Computed values

Q: What does r²SCAN+rVV10 give for the reaction O-H* + HfCl4 → O-HfCl3* + HCl (first ligand exchange) on hydroxylated monoclinic HfO2(-111), with 2.3 terminal OH and 2.3 bridging OH per nm² (1.31 nm² cell) (remark: other bonds change too)?
A: The ZPE(TS) − ZPE(adsorbed state) is -0.09 eV and the change in the pre-reaction adsorption energy on including ZPE is 0.02 eV.

Task: estimate the r²SCAN+rVV10 result for the reaction C2H5* + H* → C2H6(g) (recombinative desorption) at two bonded surface atoms (Ga-C2H5 and As-H) on otherwise clean GaAs(111)A-2x2 (A = 1.66 nm² per surface cell).
Answer: ZPE correction to Ea -0.07 eV and ZPE(separated products) − ZPE(initial state) 0.07 eV

Task: estimate the r²SCAN+rVV10 result for the ligand transfer F* + TiBr4 → Br* + TiFBr3, which hands Br to a top La atom (originally bonded to 9 F) on (0001) LaF₃ surface (surface area of 1.33 nm² per cell) (remark: other bonds change too; the saddle may be that of another motion).
Answer: ΔE_ZPE for the barrier measured from the adsorbed state 0.00 eV and zero-point contribution to the energy of the transition state above the separated reactants 0.02 eV

Task: estimate the r²SCAN+rVV10 result for the etch step (*Si)GeCl3 + Cl(g) → *Si• + GeCl4(g) (Cl• breaking the last Ge-Si back bond, from the Ge side; once the site has reacted with 2 Cl2) on Si₀.₅Ge₀.₅(100)-(2×1), with one Cl on each dimer atom (Ge site with initial d(Ge–Cl) = 2.17, 2.18, 2.19 Å and d(Ge–Si) = 2.53 Å, 1.22 nm² supercell) (remark: includes the strain of a crowded layer; one random arrangement of the alloy).
Answer: ΔE_ZPE for the barrier measured from the adsorbed state -0.01 eV